trigonal Ag2In2MgSr (P-3m1)
functional: hybrid DFT (HSE06)
theoretical electronic band gap: 0.00 eV

tetragonal CTi4 (I4_1/amd), constrained to the V4C lattice
functional: DFT (r2SCAN)
theoretical electronic band gap: 0.00 eV

orthorhombic GeMgSr (Pnma)
functional: DFT (r2SCAN)
theoretical electronic band gap: 0.29 eV

orthorhombic ordered Cs0.5Rb0.5Na0.25Li0.75S (Fmm2)
functional: HSEsol
theoretical electronic band gap: 3.53 eV

Pd2In (P-1)
functional: hybrid DFT (HSE06)
theoretical electronic band gap: 0.00 eV

Mg2PbSnSe4 (P2/m)
functional: M08-HX
theoretical electronic band gap: 2.95 eV

monoclinic FO4RuSr (C2/m)
functional: hybrid DFT (HSE06)
remark: doubtful
theoretical electronic band gap: 1.44 eV

Li6NCl3 (P-3m1)
functional: DD-RSH-CAM
theoretical electronic band gap: 4.44 eV

triclinic Hf3S2Se3Te (P1)
functional: r2SCAN+D3(BJ)
theoretical electronic band gap: 0.74 eV

rhombohedral NiTi2V3 (R-3m)
functional: AM05
theoretical electronic band gap: 0.00 eV

trigonal Ba3CaFe2S9 (P3m1)
functional: DFT (PBEsol)
remark: not the ground state
theoretical electronic band gap: 0.00 eV

cubic Cs2IrLiO6 (Fm-3m)
functional: PBEsol0
theoretical electronic band gap: 2.13 eV